First-principles data

Task: estimate the EAM (force field) result for CoNiFe2 (#44).
Answer: Debye temperature Θ_D from the average sound velocity 340.8 K

Task: estimate the MACE-MPA-0 (machine-learned potential) result for BiNbO4 (#13).
Answer: Debye temperature Θ_D from the average sound velocity 354.9 K

Q: What does HSEsol give for CsBaSb (#194)?
A: The Debye temperature Θ_D from the average sound velocity is 171.2 K.

Q: What does MACE-MPA-0 (machine-learned potential) give for Si2SnGe (#115) (2/2 SL)?
A: The Debye temperature Θ_D from the average sound velocity is 306.8 K.

Task: estimate the MACE-MPA-0 (machine-learned potential) result for CsAuSeS (#26) (2/2 SL).
Answer: Debye temperature Θ_D from the average sound velocity 131.6 K

Task: estimate the PET-OMAD-S (machine-learned potential) result for Sr3Pb3N2Bi2 (#187) (1/1 SL).
Answer: Debye temperature Θ_D from the average sound velocity 162.1 K

Q: What does LDA give for Mg2TiVIr2Zn2 (#115) (1/1 SL)?
A: The Debye temperature Θ_D from the average sound velocity is 320.4 K.

Task: estimate the GGA-PBEsol result for CdZn2SeTe2 (#21).
Answer: Debye temperature Θ_D from the average sound velocity 220.1 K

Task: estimate the PET-OMat-S (machine-learned potential) result for BaSrNi2Zn2Si4 (C222).
Answer: Debye temperature Θ_D from the average sound velocity 374.1 K

Q: What does GGA-PBEsol give for NbMo2Al (P4/mmm)?
A: The Debye temperature Θ_D from the average sound velocity is 397.2 K.

Task: estimate the SevenNet-l3i5 (machine-learned potential) result for LaPtGe2 (Cmcm).
Answer: Debye temperature Θ_D from the average sound velocity 197.1 K

Task: estimate the PET-OMAD-S (machine-learned potential) result for Cu2AgIn (#59).
Answer: Debye temperature Θ_D from the average sound velocity 262.8 K

Task: estimate the GGA-PBEsol result for InGaP2 (#156) (2/2 SL).
Answer: Debye temperature Θ_D from the average sound velocity 344.4 K

Q: What does GGA-PBEsol give for HfTiWAl2Ga (#10) (2/2 SL)?
A: The Debye temperature Θ_D from the average sound velocity is 423.2 K.

Task: estimate the GGA-PBEsol result for Ba2AgIrS4 (#38) (2/2 SL).
Answer: Debye temperature Θ_D from the average sound velocity 217.4 K

Q: What does HSE give for NiB (Cmcm)?
A: The Debye temperature Θ_D from the average sound velocity is 685.4 K.

Q: What does r²SCAN give for MnPtNi6 (#123) (1/1 SL) (remark: doubtful)?
A: The Debye temperature Θ_D from the average sound velocity is 440.7 K.

Task: estimate the MACE-MPA-0 (machine-learned potential) result for Sc2AgCu (#63).
Answer: Debye temperature Θ_D from the average sound velocity 308.9 K

Task: estimate the r²SCAN result for MoPdPt (#65) (1/1 SL).
Answer: Debye temperature Θ_D from the average sound velocity 365.8 K

Q: What does GGA-PBEsol give for Cr4BC (#125) (1/1 SL)?
A: The Debye temperature Θ_D from the average sound velocity is 817.2 K.

Q: What does PET-OMat-S (machine-learned potential) give for Lu2MnNi2 (#71)?
A: The Debye temperature Θ_D from the average sound velocity is 242.2 K.

Q: What does PET-MAD-S 1.6 (machine-learned potential) give for Zr2CuAsP (#156) (2/2 SL)?
A: The Debye temperature Θ_D from the average sound velocity is 395.6 K.

Task: estimate the SevenNet-0 (machine-learned potential) result for NbVCrAl (Ama2).
Answer: Debye temperature Θ_D from the average sound velocity 395.4 K

Task: estimate the r²SCAN result for Rb2SrCaAsP (#25) (1/1 SL).
Answer: Debye temperature Θ_D from the average sound velocity 181.4 K

Task: estimate the GGA-PBEsol result for marcasite-type RuN2.
Answer: Debye temperature Θ_D from the average sound velocity 769.1 K

Q: What does PET-OMat-S (machine-learned potential) give for ZrVPt4Ga2 (#187) (1/1 SL)?
A: The Debye temperature Θ_D from the average sound velocity is 243.8 K.

Q: What does EAM (force field) give for Fe3CoPt2 (#10)?
A: The Debye temperature Θ_D from the average sound velocity is 263.8 K.

Q: What does GGA-PBEsol give for NbMoW6 (#47) (1/1 SL)?
A: The Debye temperature Θ_D from the average sound velocity is 378.6 K.

Task: estimate the PET-OMat-S (machine-learned potential) result for HfZrZnN (#38) (1/1 SL).
Answer: Debye temperature Θ_D from the average sound velocity 396.5 K

Task: estimate the PET-MAD-S 1.6 (machine-learned potential) result for YScTa2Ir4Sb4 (Pm) (1 + 1 superlattice).
Answer: Debye temperature Θ_D from the average sound velocity 273.8 K

Q: What does MACE-MPA-0 (machine-learned potential) give for NaLiCa2Cl6 (#146) (1/1 SL)?
A: The Debye temperature Θ_D from the average sound velocity is 265.2 K.

Task: estimate the SevenNet-0 (machine-learned potential) result for Ba2SbSnAs (#11).
Answer: Debye temperature Θ_D from the average sound velocity 120.4 K